First-principles data

formula	space group	case	theory	remark	result
ordered Ge0.25Si0.75	P-4m2	Fe in an interstitial position, an ordered alloy	hybrid DFT (HSE06)	a lower state may be missing; this method missed its lab check on levels	zero phonon line (hole capture at charge 0) 0.67 eV
ordered Sc0.125Al0.875N	Cm	P in an interstitial position, an ordered alloy	r²SCAN with HSE06 band edges	a lower state may be missing	zero phonon line (hole capture at charge -1) 3.66 eV; relaxation energy (hole capture at charge -1) 1.39 eV; emission width at 300 K (hole capture at charge -1) 0.70 eV
monoclinic hafnia	-	substitutional Ba impurity at the Hf site	r²SCAN with HSE06 band edges + a polaron self-interaction correction	-	zero phonon line (electron capture at charge -1) 3.89 eV; relaxation energy (electron capture at charge -1) 1.28 eV; mean phonon energy (electron capture at charge -1) 69 meV; lower bound on the Huang Rhys factor (electron capture at charge -1) 18.7; classical barrier to nonradiative capture (electron capture at charge -1) 1.32 eV; emission width at 300 K (electron capture at charge -1) 0.75 eV
beta-gallium(III) oxide	-	Ni in an interstitial position	hybrid DFT (HSE06)	a lower state may be missing; this method missed its lab check on levels	zero phonon line (hole capture at charge +1) 2.62 eV; relaxation energy (hole capture at charge +1) 1.57 eV; emission peak if radiative (hole capture at charge +1) 1.05 eV; emission width at 300 K (hole capture at charge +1) 0.75 eV
B-niobium(V) oxide	-	Ru in an interstitial position	r²SCAN with HSE06 band edges	a lower state may be missing; an unsure finite-size correction; a charge may not be stable	zero phonon line (electron capture at charge +4) 2.12 eV; relaxation energy (electron capture at charge +4) 0.70 eV; mean phonon energy (electron capture at charge +4) 69 meV; lower bound on the Huang Rhys factor (electron capture at charge +4) 10.1; classical barrier to nonradiative capture (electron capture at charge +4) 0.72 eV; emission width at 300 K (electron capture at charge +4) 0.56 eV
B-Ta2O5	C2/c	interstitial Na	r²SCAN with HSE06 band edges	a lower state may be missing	zero phonon line (hole capture at charge 0) 4.53 eV; relaxation energy (hole capture at charge 0) 1.23 eV; mean phonon energy (hole capture at charge 0) 100 meV; lower bound on the Huang Rhys factor (hole capture at charge 0) 12.3; classical barrier to nonradiative capture (hole capture at charge 0) 2.21 eV; emission width at 300 K (hole capture at charge 0) 0.84 eV
diamond cubic Si	Fd-3m	Er on Si's site	r²SCAN with HSE06 band edges	not converged with the cell's size; a charge may not be stable; this method missed its lab check on levels	zero phonon line (hole capture at charge -1) 0.67 eV
2H-MoS2	P63/mmc	Bi on S's site	hybrid DFT (HSE06)	not checked against measurements	zero phonon line (electron capture at charge 0) 1.24 eV; relaxation energy (electron capture at charge 0) 0.09 eV; mean phonon energy (electron capture at charge 0) 25 meV; lower bound on the Huang Rhys factor (electron capture at charge 0) 3.7; classical barrier to nonradiative capture (electron capture at charge 0) 3.51 eV; emission peak if radiative (electron capture at charge 0) 1.15 eV
cubic zinc selenide	-	substitutional Ta impurity at the Zn site	hybrid DFT (HSE06)	-	zero phonon line (electron capture at charge +2) 1.56 eV; relaxation energy (electron capture at charge +2) 0.28 eV; mean phonon energy (electron capture at charge +2) 25 meV; lower bound on the Huang Rhys factor (electron capture at charge +2) 11.6; classical barrier to nonradiative capture (electron capture at charge +2) 1.43 eV; emission peak if radiative (electron capture at charge +2) 1.28 eV
zirconium dioxide	P42/nmc	Fe in an interstitial position	hybrid DFT (HSE06)	a lower state may be missing; this method missed its lab check on levels	zero phonon line (hole capture at charge +1) 3.40 eV; relaxation energy (hole capture at charge +1) 0.97 eV; mean phonon energy (hole capture at charge +1) 63 meV; classical barrier to nonradiative capture (hole capture at charge +1) 1.53 eV; emission peak if radiative (hole capture at charge +1) 2.44 eV; emission width at 300 K (hole capture at charge +1) 0.63 eV
zinc-blende gallium arsenide	-	substitutional F impurity at the As site	r²SCAN with HSE06 band edges	-	zero phonon line (electron capture at charge +2) 0.72 eV; relaxation energy (electron capture at charge +2) 0.33 eV; mean phonon energy (electron capture at charge +2) 15 meV; lower bound on the Huang Rhys factor (electron capture at charge +2) 21.5; classical barrier to nonradiative capture (electron capture at charge +2) 0.11 eV; emission width at 300 K (electron capture at charge +2) 0.31 eV
wurtzite CdS	P63mc	Ge on S's site	hybrid DFT (HSE06)	a charge may not be stable	zero phonon line (hole capture at charge 0) 1.19 eV; relaxation energy (hole capture at charge 0) 0.49 eV; mean phonon energy (hole capture at charge 0) 19 meV; lower bound on the Huang Rhys factor (hole capture at charge 0) 25.6; classical barrier to nonradiative capture (hole capture at charge 0) 0.25 eV; emission peak if radiative (hole capture at charge 0) 0.70 eV